Simulation summary

According to r²SCAN+rVV10 shifted to the HSE06 gap, NaTlPaCl6 (P-31c) has a static refractive index n(0) of 1.70, an electronic dielectric constant of 2.88, an optical constant n at 589 nm of 1.72, a Δn (long-wavelength limit) of 0.006, a 589 nm birefringence of 0.006 and a reciprocal dispersive power of 40.
At the r²SCAN shifted to the HSE06 gap level, BiHfTaO6 (P-31c) shows a static refractive index n(0) of 2.21, an electronic dielectric constant of 4.88, an optical constant n at 589 nm of 2.28, a Δn (long-wavelength limit) of 0.058, a 589 nm birefringence of 0.054 and a reciprocal dispersive power of 23.
At the r²SCAN+U shifted to the HSE06 gap level, Ba2YCr3O7 (Pmmm) shows a static refractive index n(0) of 2.38, an electronic dielectric constant of 5.67, an optical constant n at 589 nm of 2.71, a Δn (long-wavelength limit) of 0.356, a 589 nm birefringence of 0.971 and an energy at which direct absorption first reaches 1 per micrometre of 1.91 eV.
At the r²SCAN+U shifted to the HSE06 gap level, CaFe3Si2O8(OH) (P21/c) shows a static refractive index n(0) of 1.94, an electronic dielectric constant of 3.78, an optical constant n at 589 nm of 1.72, a Δn (long-wavelength limit) of 0.206, a 589 nm birefringence of 0.676 and an energy at which direct absorption first reaches 1 per micrometre of 1.67 eV. Measurements on it find a refractive index of 1.89 (ilvaite, at 589 nm, mean index).
At the r²SCAN shifted to the HSE06 gap level, LiBC4O8 (Pnma) shows a static refractive index n(0) of 1.58, an electronic dielectric constant of 2.48, an optical constant n at 589 nm of 1.59, a Δn (long-wavelength limit) of 0.155, a 589 nm birefringence of 0.165 and a reciprocal dispersive power of 50.
At the r²SCAN shifted to the HSE06 gap level, BaScF5 (Immm) shows a static refractive index n(0) of 1.42, an electronic dielectric constant of 2.02, an optical constant n at 589 nm of 1.43, a Δn (long-wavelength limit) of 0.024, a 589 nm birefringence of 0.025 and a reciprocal dispersive power of 84.
According to r²SCAN shifted to the HSE06 gap, LiCuPaS3 (P2_1/m) has a static refractive index n(0) of 3.39, an electronic dielectric constant of 11.5, an optical constant n at 589 nm of 2.99, a Δn (long-wavelength limit) of 1.423, a 589 nm birefringence of 1.029 and an energy at which direct absorption first reaches 1 per micrometre of 0.83 eV.
According to r²SCAN+U shifted to the HSE06 gap, Mg6CoMnO8 (P4/mmm) has a static refractive index n(0) of 1.80, an electronic dielectric constant of 3.24, an optical constant n at 589 nm of 1.83, a Δn (long-wavelength limit) of 0.018, a 589 nm birefringence of 0.024 and a reciprocal dispersive power of 44.
At the r²SCAN shifted to the HSE06 gap level, RbBe2P3O10 (C2/c) shows a static refractive index n(0) of 1.53, an electronic dielectric constant of 2.33, an optical constant n at 589 nm of 1.54, a Δn (long-wavelength limit) of 0.006, a 589 nm birefringence of 0.007 and a reciprocal dispersive power of 92.
According to r²SCAN shifted to the HSE06 gap, Sr2ZnRhO6 (I4/m) has a static refractive index n(0) of 3.07, an electronic dielectric constant of 9.42, an optical constant n at 589 nm of 1.93, a Δn (long-wavelength limit) of 0.048, a 589 nm birefringence of 0.091 and an energy at which direct absorption first reaches 1 per micrometre of 1.46 eV.
At the r²SCAN shifted to the HSE06 gap level, CuFe(NO)(CN)5 (I4mm) shows a static refractive index n(0) of 1.63, an electronic dielectric constant of 2.66, an optical constant n at 589 nm of 1.66, a Δn (long-wavelength limit) of 0.139, a 589 nm birefringence of 0.163 and a reciprocal dispersive power of 27.
According to r²SCAN+rVV10 shifted to the HSE06 gap, PbSn2GeBr8 (P2/m) has a static refractive index n(0) of 2.39, an electronic dielectric constant of 5.71, an optical constant n at 589 nm of 2.63, a Δn (long-wavelength limit) of 0.069, a 589 nm birefringence of 0.175 and an energy at which direct absorption first reaches 1 per micrometre of 2.54 eV.